Calculated properties

compound; symmetry; case; method; remark; result
InGa3Al2N6; Cm; -1% uniaxial strain along [010]; r²SCAN; -; volume 11.6 Å³/atom
Co3PdFe2; P3m1; -; MACE-MPA-0 (machine-learned potential); -; formation energy 0.11 eV/atom
RuMgSb₂; R3m, rhombohedral; -; GGA-PBE; -; formation energy 0.27 eV/atom
MnCuSb; I4̄m2, tetragonal; +2% strain along the [001] axis, no transverse cell relaxation; GGA-PBEsol; -; "mean distance to the nearest neighbour 2.607 Å; shortest distance from Sb to its first shell of neighbours 2.607 Å; longest distance from Sb to its first shell of neighbours 2.607 Å"
In₃Se₂S; Cm, monoclinic; -1% isotropic strain within the (100) plane; PBE0@PBE; -; theoretical smallest direct gap 1.629 eV
HfAl₂SrO₆; P4/mmm, tetragonal; -; r²SCAN+rVV10; -; "elastic constant C13 119.8 GPa; elastic constant C33 408.0 GPa; elastic constant C44 162.2 GPa; Poisson's ratio (Hill average) 0.221; longitudinal speed of sound in a polycrystal 7.769 km/s; transverse speed of sound in a polycrystal 4.651 km/s"
CdCaGe; P6̄2m, hexagonal; -; revPBE; -; density of states within about 0.2 eV of the Fermi level 0.082 states/eV per atom
SiSn; I212121; -; GGA-PBEsol; -; volume 26.6 Å³/atom
MoTaN₂; P6̄m2, hexagonal; -; GGA-PBEsol; -; "density of states within about 0.2 eV of the Fermi level 0.443 states/eV per atom; mean Fermi velocity 4.904 10⁵ m/s; shear modulus (Hill average) 199.1 GPa; Young's modulus (Hill average) 505.4 GPa; elastic constant C11 637.3 GPa; elastic constant C12 191.0 GPa"
ZnSnSe₂; R3m, rhombohedral; -; optB86b-vdW; -; volume 27.5 Å³/atom
LiTa2O5; Pmmn; on the lattice of LiV2O5; LDA; -; density of states within about 0.4 eV of the Fermi level 0.194 states/eV per atom
GaSc₂N₃; Immm, orthorhombic; pressurized to 10 GPa; GGA-PBE; without LO-TO splitting; highest zone-center phonon frequency 613 cm-1
BaHg2Si2Se7; Pc; -; PET-MAD-S 1.6 (machine-learned potential); -; "shear modulus (Hill average) 4.06 GPa; Young's modulus (Hill average) 10.94 GPa"
Ti₅CN₄; R3̄m, rhombohedral; -; GGA-PBEsol; -; "lattice constant a 2.987 Å; lattice constant c 36.55 Å; density 5.423 g/cm³; mean distance to the nearest neighbour 2.106 Å; shortest distance from N to its first shell of neighbours 2.102 Å; longest distance from N to its first shell of neighbours 2.133 Å"
Ta₃HfN₄; P4/mmm, tetragonal; -; LAK; -; density of states at the Fermi level 0.386 states/eV per atom
MnCrO₄; Cmmm, orthorhombic; -2.25% [100] uniaxial strain; GGA-PBEsol; -; "lattice constant a 6.068 Å; lattice constant b 6.205 Å; lattice constant c 2.878 Å; density 5.238 g/cm³; mean distance to the nearest neighbour 1.861 Å; shortest distance from O to its first shell of neighbours 1.846 Å"
Co₂CsAs₂; I4/mmm, tetragonal; -; GGA-PBEsol; -; theoretical band gap 0.00 eV
γ′-Fe₄C; -; -; GGA-PBE; -; volume 10.6 Å³/atom
Sn3CGe2; I-4m2; -; GGA-PBE; -; "density 5.723 g/cm³; mean distance to the nearest neighbour 2.486 Å; lattice constant a 4.106 Å; lattice constant c 17.68 Å; mean distance from the Sn site to its first shell of neighbours 2.486 Å"
InBCO; -; two-dimensional crystal; GGA-PBEsol; -; mean electron effective mass 0.50 m_e
CuNiCo; P3m1, trigonal; -; EAM (force field); without LO-TO splitting; highest zone-center phonon frequency 271 cm-1
CoFe₅B₆; Amm2, orthorhombic; +1.2% isotropic strain within the (100) plane; GGA-PBE; -; "lattice constant a 8.800 Å; lattice constant b 2.921 Å; lattice constant c 7.523 Å; density 6.922 g/cm³; mean distance to the nearest neighbour 1.967 Å; shortest distance from Fe to its first shell of neighbours 2.121 Å"
In₃AgAu₇Ni₅; Amm2, orthorhombic; -; MACE-MPA-0 (machine-learned potential); without LO-TO splitting; highest zone-center phonon frequency 195 cm-1
Mg₃SeTe₂; P3m1, trigonal; -; GW (G0W0@PBE); -; theoretical smallest direct gap 3.088 eV